Simulation summary

Pb3SnTe4 (P4/mmm, #123), (001) slab / r²SCAN+rVV10 / semilocal ionisation energy 4.31 eV / semilocal electron affinity 3.80 eV